Q: What does optB88-vdW give for Ge₃In₈ (C2/m, No. 12) (remark: doubtful: it includes the strain energy of another functional's geometry)?
A: The heat of formation is 0.13 eV atom⁻¹.

Task: estimate the rev-vdW-DF2 result for BSe (Fmm2) (remark: doubtful).
Answer: average electron effective mass 0.37 m_0

Q: What does PBEsol give for AgCl₂F₄FrSn (C2, No. 5) (+1.6% biaxial strain in the (001) plane, other dimensions held)?
A: The average electron effective mass is 0.63 m_0.

Q: What does r2SCAN+D3(BJ) give for CdTe₂Zn (Amm2, No. 38)?
A: The atomic volume is 27.1 Å³/atom.

Task: estimate the r2SCAN result for Hg₈SeTe₇ (R3m, No. 160).
Answer: density ρ 7.680 g/cc, nearest-neighbor distance averaged over all atoms 2.816 Å, a-axis length 4.621 Å, c-axis length 90.40 Å and mean Hg-site bond distance (CN = 4) 2.829 Å

Q: What does r2SCAN+SOC give for A15 Cr₃Rh (Pm3̄n, No. 223) (+1% biaxial strain in the (001) plane)?
A: The computed band gap is 0.00 eV.
Measurements on unstrained Cr3Rh (A15, Pm-3n) find a band gap of 0 eV (a metal, no gap).

Q: What does r2SCAN give for Ag₂AuNi (P4/mmm, No. 123) (at 6 GPa)?
A: The atomic volume is 14.9 Å³/atom.

Task: estimate the r2SCAN result for NbO₁₁PbTaV₂ (R3m, No. 160) (-1% biaxial strain in the (0001) plane).
Answer: atomic volume 15.1 Å³/atom

Task: estimate the r2SCAN result for Cd₄Y (Pmma, No. 51).
Answer: density of states within about 0.2 eV of the Fermi energy 0.433 states/eV per atom

Task: estimate the PBEsol result for CrO₄P (Cmcm, No. 63) (at 15 GPa).
Answer: G_Hill 92.06 GPa, Young's modulus (Voigt–Reuss–Hill average) 238.0 GPa, Poisson's ratio (Voigt–Reuss–Hill average) 0.293, longitudinal wave speed cL in a polycrystal 8.456 km/s, S-wave velocity of the polycrystalline material 4.578 km/s and Debye temperature ΘD from the average sound velocity 724.3 K

Q: What does r2SCAN give for F₆PdZr (R3̄, No. 148)?
A: The atomic volume is 15.0 Å³/atom.

Task: estimate the r2SCAN result for HfNiSi₃ (P2/m, No. 10) (-0.8% biaxial strain in the (100) plane).
Answer: density of states within about 0.2 eV of the Fermi energy 0.167 states/eV per atom, strain energy Es 2.168 meV per atom and mean in-plane stress (negative in compression) -2.909 GPa

Q: What does HSE06 give for AuIn₂ (Fm3̄m, No. 225) (+1.8% shear strain between [001] and [110])?
A: The computed band gap is 0.00 eV.
In the lab, unstrained AuIn2 (Fm-3m) shows a band gap of 0 eV (a metal, no gap).

Q: What does r2SCAN give for Rh₇Sn₃ (C2/m, No. 12) (at 3 GPa)?
A: The density of states within about 0.2 eV of the Fermi energy is 0.576 states/eV per atom.

Task: estimate the r2SCAN result for Y2GaAlN4 (C2/m) (-0.5% uniaxial strain along [010]).
Answer: atomic volume 11.7 Å³/atom

Q: What does PET-OMat-S (machine-learned potential) give for Fe₂InSe₂ (I4/mmm, No. 139)?
A: The G_Hill is 17.49 GPa, the Young's modulus (Voigt–Reuss–Hill average) is 41.60 GPa, the stiffness matrix element C11 is 32.72 GPa, the stiffness matrix element C12 is 7.64 GPa, the stiffness matrix element C13 is 20.78 GPa and the stiffness matrix element C33 is 56.02 GPa.